Simulation summary

NbReS2Se2 (P-6m2)
functional: PBE+D3(BJ)
formation energy: -0.62 eV atom⁻¹

Nb3TiSe8 (C2/m)
functional: DFT-LDA
remark: doubtful: it includes the strain energy of another functional's geometry
formation energy: -0.77 eV atom⁻¹

Al3PAs2 (P3m1)
functional: PET-OMAD-S (machine-learned potential)
formation energy: -0.47 eV atom⁻¹

TaSnSe4 (P2/m)
functional: r2SCAN+D3(BJ)
formation energy: -0.64 eV atom⁻¹

Ag4CTe6O (P-62m)
functional: SevenNet-0 (machine-learned potential)
formation energy: 0.21 eV atom⁻¹

Ga7As2Sb5 (R3m)
functional: PET-MAD-S 1.6 (machine-learned potential)
formation energy: -0.27 eV atom⁻¹

Ge3Si (P-6m2)
functional: r²SCAN
formation energy: 0.03 eV atom⁻¹

Ni8CP (P4/mmm)
functional: GGA-PBEsol
formation energy: 0.33 eV atom⁻¹

Pb3ZrSn2O9 (P-3m1)
functional: MACE-MPA-0 (machine-learned potential)
formation energy: -1.86 eV atom⁻¹

Ag2YAuCl6 (Fm-3m)
functional: PW91
formation energy: -0.79 eV atom⁻¹

CdZnIn4O8 (F-43m)
functional: optB88-vdW
formation energy: -1.69 eV atom⁻¹

Ta2ReMoP4 (Pmm2)
functional: PET-OMAD-S (machine-learned potential)
formation energy: -0.73 eV atom⁻¹

In2GaAlAs4 (R3m)
functional: GGA-PBEsol
formation energy: -0.26 eV atom⁻¹

RuPbGeTaO6 (F-43m)
functional: GGA-PBE
formation energy: -1.43 eV atom⁻¹

AuAgSn3 (C2)
functional: r²SCAN
formation energy: 0.05 eV atom⁻¹

Pt8In2As (P4/mmm)
functional: GGA-PBE
formation energy: -0.34 eV atom⁻¹

SrAl2HfO6 (I-42m)
functional: MACE-MPA-0+D3(BJ) (machine-learned potential)
formation energy: -3.27 eV atom⁻¹

La3TiSc2O9 (Cmmm)
functional: r²SCAN
formation energy: -3.64 eV atom⁻¹

Pb2HfZrS6 (Pmm2)
functional: PET-OMat-S (machine-learned potential)
formation energy: -1.03 eV atom⁻¹

MnFe2Co4Ni5 (Pmmm)
functional: GGA-PBE
remark: doubtful: it includes the strain energy of another functional's geometry
formation energy: -0.02 eV atom⁻¹

GeSi3O8 (C2)
functional: LAK
remark: doubtful: it includes the strain energy of another functional's geometry
formation energy: -2.75 eV atom⁻¹

Rh2O3(II)-type In2O3
functional: SevenNet-l3i5 (machine-learned potential)
formation energy: -1.54 eV atom⁻¹
measured: In2O3 (Ia-3): formation enthalpy -934.5 kJ/mol

BiNbO4 (P-4m2)
functional: r²SCAN
remark: doubtful: it includes the strain energy of another functional's geometry
formation energy: -2.00 eV atom⁻¹

InGaSeTe (P4/mmm)
functional: GGA-PBE
formation energy: -0.28 eV atom⁻¹

IrMoO5 (Amm2)
functional: GGA-PBE
remark: doubtful: it includes the strain energy of another functional's geometry
formation energy: -1.28 eV atom⁻¹

Mn6GaSn (P-6m2)
functional: GGA-PBEsol
formation energy: 0.09 eV atom⁻¹

Hf2CTa (Imm2)
functional: MACE-MPA-0 (machine-learned potential)
formation energy: -0.15 eV atom⁻¹

RbVOF4 (Pnma)
functional: PBE+U
formation energy: -2.95 eV atom⁻¹

SnSi3C2Ge2 (Amm2)
functional: r²SCAN
formation energy: 0.41 eV atom⁻¹

Fe2SSe (P4mm)
functional: DFT-LDA
remark: doubtful
formation energy: -0.48 eV atom⁻¹

Ca2In2O5 (C2/c)
functional: GGA-PBEsol
formation energy: -2.11 eV atom⁻¹

Mn2Fe3Ni3 (Pmm2)
functional: GGA-PBEsol
remark: doubtful
formation energy: -0.01 eV atom⁻¹